Simulation summary

Calculations on a single Zr atom adsorbed at a close-packed step of Cu(100) with DFT (PBEsol) (remark: the same calculation in r2SCAN+rVV10 missed its lab check on metal adatoms; the adatom is metastable, as it's lower once it enters or rearranges the surface) yield a ΔE_ads at the bottom of the step, from the free atom (negative for exothermic adsorption) of -6.034 eV.
With HSE06 ΔSCF on r2SCAN+rVV10 geometries, we obtain for a C atom (in C3H10AlN2O; bonded to H, O and 2 C) of the adsorbed product of the step N-AlMe(OiPr)* + N2H4 → N-Al(OiPr)(NHNH2)* + CH4 (earlier: AlMe2(OiPr) monomer binds at N-H and loses Me as CH4) on NH2/H-terminated AlN(10-10) (one NH2 on each top-layer Al, one H on each top-layer N) (areal coverage of 1.08 per square nanometer) (remark: not checked against measurements; the product may have lower forms) a C 1s CLS (zero at C attached to H, O and 2 C in gas-phase Me2AlOiPr) of -0.99 eV.
With ωB97M-V//r2SCAN+rVV10, we obtain for the reaction Al(OiPr)2* + F* + iPrOH(g) → Al(OiPr)3* + HF(g) at a top Al atom (originally bonded to 5 F) on α-AlF3(01-12) at the pentacoordinated surface site (surface unit cell of 1.92 nm²) (remark: not checked against measurements; a state may be metastable) a reaction energy of the ligand's uptake of 0.80 eV.
Calculations on a Zn atom (bonded to 4 O; 2.91 Å from the defect) at interstitial H (charge +1; as a hydroxyl; nearest metals In at 2.5 Å, In at 2.6 Å, In at 2.7 Å, In at 2.8 Å and Zn at 2.9 Å) in amorphous oxide of In and Zn in the atomic ratio 5:1 with r2SCAN meta-GGA (remark: not checked against measurements; a learned potential made the glass; without the cell's charged background, about 0.2 eV higher per unit of positive charge; with the core hole its sign may differ) yield a Zn 1s binding energy shift without final-state effects, relative to the Zn average in the defect-free film of -0.18 eV and a Zn 1s binding energy shift in the initial-state approximation, relative to the same atom without the defect of 0.11 eV.
With r2SCAN meta-GGA, we obtain for an O atom (bonded to 3 In; 2.72 Å from the defect) at an O vacancy holding two H (charge 0; as two H on metals; the missing O was bonded to 4 In; nearest metals In at 2.1 Å, In at 2.2 Å, In at 2.3 Å, In at 2.4 Å and Ga at 3.2 Å) in amorphous In-Ga-Zn oxide (In:Ga:Zn = 4:1:1) (remark: such values missed their lab check; a learned potential made the glass) an electric quadrupole coupling constant C_Q of the O-17 nucleus of 5.62 MHz and a quadrupolar asymmetry parameter η_Q of 0.20.
With r2SCAN+rVV10, we obtain for one adsorbed In atom on an Pt(100) substrate (remark: this method missed its lab check on barriers) a minimum activation energy for surface diffusion by hopping of 0.689 eV and an energy barrier for the exchange mechanism with a surface atom of 0.656 eV.
With RPBE//rev-vdW-DF2, we obtain for the reaction Si2H6* → 2 SiH3* on Si-terminated tetragonal MoSi2(112) precovered with 2.4 (CH3)3CN per nm² (1.65 nm² surface supercell) (remark: the clean surface's cell may differ in width) an E_TS(covered) − E_TS(clean), both relative to the gas phase of 1.50 eV.
Calculations on silicon in an interstitial position (Si_i) in AlSb (defects of charge +2, ignoring scattering from mobile carriers) with r2SCAN + T-matrix and Boltzmann transport (remark: this method missed its lab check on dopants that give free carriers; the defect's scattering is probably a little low) yield a lattice thermal conductivity κ_L (300 K, 1e17 defects/cm³) of 62.6 W m-1 K-1, a κ_lat(300 K) at a defect concentration of 1×10¹⁸ cm⁻³ of 60.5 W m-1 K-1, a phonon contribution to the thermal conductivity at 300 K with 1 × 10¹⁹ defects per cm³ of 48.9 W m-1 K-1, a κ_L at 300 K with 1 × 10²⁰ defects/cm³ of 26.2 W m-1 K-1 and a lattice thermal conductivity κ_L (300 K, 1e21 defects/cm³) of 11.3 W m-1 K-1.
With r2SCAN on HSE06 geometries, we obtain for Y on Al's site next to interstitial O in alpha-Al2O3 (R-3c) (charge +2, spin 1, about C1 symmetry, nucleus: O with 4 Al at 1.87 to 1.99 Å, 2.48 Å from the atom with the most spin) (remark: in a test radical the isotropic part was over 25% off the all-electron value) a ¹⁷O Fermi contact term of -6.28 MHz and a uniaxial hyperfine constant b of the oxygen-17 nucleus (A∥ = a + 2b) of -7.02 MHz.
Calculations on gaseous MoBr(CO)2 (name: bromodicarbonylmolybdenum) with G0W0@ωB97X-D3(BJ)//ωB97X-D3(BJ) (remark: not checked against measurements; a ground state's spin is unsure) yield an ionisation energy of occupied level 1, counted from the highest, degenerate levels grouped of 8.2 eV, an ionisation energy of occupied level 2, counted from the highest, degenerate levels grouped of 9.0 eV, an ionisation energy of occupied level 3, counted from the highest, degenerate levels grouped of 9.3 eV, an ionisation energy of occupied level 4, counted from the highest, degenerate levels grouped of 9.6 eV, an ionisation energy of occupied level 5, counted from the highest, degenerate levels grouped of 10.6 eV and an ionisation energy of occupied level 6, counted from the highest, degenerate levels grouped of 11.1 eV.
Calculations on the Mn(CO)5⁻ + SiH3 dissociation channel of gas-phase Mn(SiH3)(CO)5⁻ with ωB97M-V//ωB97X-D3(BJ) (remark: not checked against measurements; far from the other functionals; the double hybrid and the other functionals disagree) yield a ΔE of dissociation at 0 K of 1.05 eV.
Calculations on an I atom (bonded to Hf, and to Co and Si of the surface; one of 2 alike) of intact adsorbed HfI4 on pristine CoSi2(111) terminated by a complete Si–Co–Si triple layer (areal coverage of 0.91 per square nanometer) with PBEsol ΔSCF on r2SCAN+rVV10 geometries (remark: not checked against measurements; at best metastable, as a reacted form is lower) yield an I 3d5/2 BE shift (after adding the work function of the surface without adsorbates, reference: I attached to Hf in HfI4 vapor) of -1.26 eV.
Calculations on substitutional gallium on the zirconium site complexed with substitutional gallium on the zirconium site (GaZr–GaZr) in monoclinic ZrO2 (charge -1, spin 1/2, about C1 symmetry, nucleus: O with 1 Ga at 1.98 Å and 1 Zr at 2.20 Å, with the most spin) with r2SCAN on HSE06 geometries (remark: this charge is never the stable one; in a test radical the isotropic part was over 25% off the all-electron value) yield a ¹⁷O Fermi contact term of -94.5 MHz and a uniaxial hyperfine constant b of the oxygen-17 nucleus (A∥ = a + 2b) of -114 MHz.
With RPBE on r2SCAN geometries, we obtain for vacancy-mediated migration of hafnium in VN (No. 187) (substituting for V, as a complex with a vacant V site) (remark: not checked against measurements; a structure wasn't relaxed in its final electronic state) a solute–vacancy binding energy (positive = attractive) of 0.81 eV.
With PBEsol on rescaled r2SCAN geometries, we obtain for a free-standing [100] nanowire (d = 0.58 nm) of PtAl2 (No. 225) (9 atoms/cell, cell formula Al6Pt3, 300 K, I ∥ wire axis) (remark: not checked against measurements; gapped, so only thermal carriers conduct and the value is very unsure) a ballistic Landauer conductance of 0.0058 G₀, a ballistic conductance per unit area of 0.0017 ×10¹⁵ S/m², an area-normalized ballistic conductance relative to bulk of 0.0019 and a relative conductivity σ/σ_bulk (constant-τ approximation, same τ for both) of 0.0005.
Calculations on the gas-phase ligand exchange SiH2I2 + SiH2I2 → SiHI3 + SiH3I with transition-state theory with Eckart tunneling on CCSD(T)//ωB97X-D3(BJ) (remark: not checked against measurements; its basis overbinds saddles with such heavy atoms, so the barrier is probably too low) yield a log10(k_∞/cm³ molecule⁻¹ s⁻¹) at 100 °C of -39.4, a log10(k_∞/cm³ molecule⁻¹ s⁻¹) at 200 °C of -34.3, a log10(k_∞/cm³ molecule⁻¹ s⁻¹) at 300 °C of -30.9 and a log10(k_∞/cm³ molecule⁻¹ s⁻¹) at 400 °C of -28.6.